Simulation summary

Calculations on the (110) surface of Cs2TaF2Br4 in C2/m (t_film = 6.1 Å) with DFT-HSE06 yield a mean density of states in a window of roughly ±0.2 eV centred on E_F of 0.553 states/eV per atom.
With r²SCAN-L, we obtain for a freestanding sheet of ZrP2O6F2 in P-3m1 (3-layer) an electron affinity (EA) of 3.5 eV.
Calculations on Ba6PN2 in C2/m with DFT-r2SCAN yield a volume of 40 Å^3/atom.
With AM05, we obtain for a neutral As vacancy defect (3-fold site) in Ba3Au2Zn2As4 in P-3m1 (33-site supercell, all Δμ = 0 relative to the elemental phases) (remark: doubtful: it includes the strain energy of another functional's geometry) a defect formation enthalpy ΔH_f of 2.9 eV.
Calculations on ordered Mg0.2Zn0.8S0.8Te0.2 in R3m with PET-MAD-S 1.6 (machine-learned potential) yield a c44 of 24.53 GPa, a Hill-averaged Poisson ratio of 0.306, an isotropic aggregate V_P of 4.980 km/s, an aggregate shear-wave velocity V_S of 2.634 km/s and a Debye temperature from elastic constants of 313.4 K.
Calculations on a Mo atom occupying a Ta lattice site in ZrTaIr2Si2 in P21/m (1 of 4 replaced) with DFT-PBEsol yield an energy of substitution of 0.7 eV.
Calculations on CsRb2I3Br6 in C2/m with PBEsol+D3(BJ) (remark: doubtful: it includes the strain energy of another functional's geometry) yield a CsIBr2–RbIBr2 mixing energy (R-3m endmembers as reference) of 0.377 meV/atom.
With DFT-HSE06, we obtain for Sn substituting for Ga (site 2 of 2) in Ga5Al3As8 in P-4m2 (1 in 20) a theoretical highest occupied to lowest unoccupied eigenvalue gap of 0.000 eV.
Calculations on a neutral O vacancy (site 5 of 5) in K2N2O5 in P1 (54-atom cell) with DFT-r2SCAN yield a net magnetic moment of the simulation cell (spin only) of 2 μB.
With DFT-PBEsol, we obtain for TiS in I41md a theoretical highest occupied to lowest unoccupied eigenvalue gap of 0.000 eV.
With r²SCAN+D4, we obtain for a neutral Ga vacancy defect (site 5 of 8) in ordered GaP0.875As0.125 in P1 (supercell size: 32 atoms) (remark: doubtful: the moment doesn't fit the electron count, so bands are partly filled on this k-mesh) a net magnetic moment of the simulation cell (spin only) of 1.554 μB and a highest spin moment of any atom of 0.336 μB.
Calculations on Pt substituting for Co in Co2HfSi2 in I4/mmm (1 in 10) with DFT (LDA) yield a mean density of states in a window of roughly ±0.4 eV centred on E_F of 0.566 states/eV per atom.
Calculations on a Zr atom occupying a Hf lattice site in Ti2HfCN2 in P-3m1 (with 25% zirconium) with DFT-r2SCAN yield a unit-cell edge length a of 3.104 Å, a length of lattice vector c of 15.11 Å, a ⟨d_NN⟩ (dopant site, 6-fold coordination) of 2.277 Å and a per-atom volume change ΔV/V_0 of 0.378 %.
Calculations on the (11-20) surface of HgAsP in R3m (t_film = 7.0 Å) with HISS+SOC yield an IP of 5.3 eV.
With DFT-HSE06, we obtain for a neutral S-on-Si antisite defect in Ba2SiS4 in Ama2 (28-site supercell, all Δμ = 0 relative to the elemental phases) a defect formation enthalpy ΔH_f of 4.5 eV.
With DFT-HSE06, we obtain for an Ag atom occupying a Ni lattice site in Hf2NiAsP in P63/mmc (1 of 6 replaced) a mean density of states in a window of roughly ±0.4 eV centred on E_F of 0.226 states/eV per atom.
Calculations on an As atom occupying a Se lattice site (site 3 of 3) in ordered NbWS2.5Se1.5 in P1 (1 of 6 replaced) with PET-OMAD-S (machine-learned potential) (remark: doubtful: it includes the strain energy of another functional's geometry) yield an energy of substitution of 1.1 eV.
Calculations on the (0001) surface of Mg3YSc3 in P63/m (t_film = 13.1 Å) with DFT (LDA) yield a mean density of states in a window of roughly ±0.2 eV centred on E_F of 1.750 states/eV per atom.
With WC, we obtain for the (110) surface of TiRuRhAl in F-43m (t_film = 8.5 Å) a mean density of states in a window of roughly ±0.2 eV centred on E_F of 0.516 states/eV per atom.
With DFT-r2SCAN, we obtain for the (110) surface of CoPt5Cu4 in P4/mmm (7.7 Å film) an E_surf of 2.0 J/m^2.
With SCAN+rVV10, we obtain for TiSi2 in C2/c a mean density of states in a window of roughly ±0.4 eV centred on E_F of 0.267 states/eV per atom.
With DFT-PBEsol, we obtain for the (001) surface of Pb3S2I2 in C2/m (16.2 Å film) an IP of 5.4 eV.
Calculations on Au3Ag2In in Pmmn with r²SCAN+SOC yield a mean density of states in a window of roughly ±0.4 eV centred on E_F of 0.271 states/eV per atom.
Calculations on PtPdNi2 in R-3m with DFT-PBEsol yield a net spin moment of 0.4 μB/atom.